First-principles data

Q: What does r²SCAN give for a (101)-oriented surface of MoZrGe in #62 (ZrGe-terminated, with Zr beneath)?
A: The direction-averaged surface stress (tensile positive) is 0.7 N/m.

Task: estimate the r²SCAN result for a (110)-oriented surface of IrBiSe in #198 (terminated by half a plane of Se, with Ir beneath).
Answer: direction-averaged surface stress (tensile positive) 0.6 N/m

Q: What does r²SCAN give for a (111)-oriented surface of Heusler InMnNi2 (terminated by half a plane of Mn, with Ni beneath)?
A: The direction-averaged surface stress (tensile positive) is 0.2 N/m.

Task: estimate the r²SCAN result for the (110) surface of cubic Laves phase YCo2 in Fd-3m (ending in half a plane of Co over YCo).
Answer: direction-averaged surface stress (tensile positive) 1.4 N/m

Task: estimate the r²SCAN result for a (0001)-oriented surface of PtBaAsO6 in #149 (terminated by half a plane of Ba, with 3 O beneath).
Answer: direction-averaged surface stress (tensile positive) -0.5 N/m

Task: estimate the r²SCAN result for the (101) surface of EuCu in Pnma (ending in Eu over Eu and Cu).
Answer: direction-averaged surface stress (tensile positive) 0.8 N/m

Task: estimate the r²SCAN result for the (110) surface of L12 TiPt3 in Pm-3m (ending in half a plane of Pt over TiPt).
Answer: direction-averaged surface stress (tensile positive) 1.7 N/m

Task: estimate the r²SCAN result for a (103)-oriented surface of Pd2LaSi2 in #139 (Pd-terminated, with Si beneath).
Answer: direction-averaged surface stress (tensile positive) 0.8 N/m

Q: What does r²SCAN give for the (103) surface of PuCo2Si2 in I4/mmm (ending in Co over Si)?
A: The direction-averaged surface stress (tensile positive) is -0.8 N/m.

Q: What does r2SCAN+rVV10 give for a (011)-oriented surface of NbCuK2S4 in #70 (K-terminated, with S beneath)?
A: The direction-averaged surface stress (tensile positive) is 0.2 N/m.

Q: What does r²SCAN give for a (10-11)-oriented surface of Ni3Sn-type InTi3 (TiIn-terminated, with 2 Ti beneath)?
A: The direction-averaged surface stress (tensile positive) is 1.9 N/m.

Q: What does r²SCAN give for a (100)-oriented surface of Ga2Ca3P4 in #15 (terminated by half a plane of Ca, with P beneath)?
A: The direction-averaged surface stress (tensile positive) is 0.6 N/m.